DFT results

formula	system	functional	remark	result
Si impurity at the Σ9 (114)[1-10] symmetric tilt grain boundary in body-centered cubic Mo	one solute per 0.84 nm² of GB, occupying the Mo site that is most compressed	DFT-r2SCAN	this method missed its lab check	solute segregation energy, referenced to a substitutional site in bulk Mo (negative values favour segregation) -1.32 eV
Ta at the coincidence interface of Mo(001) with TiN(001)	one solute atom per 0.79 nm², matched at 8:9 surface cells, rotated by 45°, TiN strained by -0.7% and -0.7%	RPBE	not checked against measurements; an idealized interface, with no sites tried inside the TiN	segregation energy at the preferred site with respect to the substitutional position in bulk Mo (negative = exothermic) -0.35 eV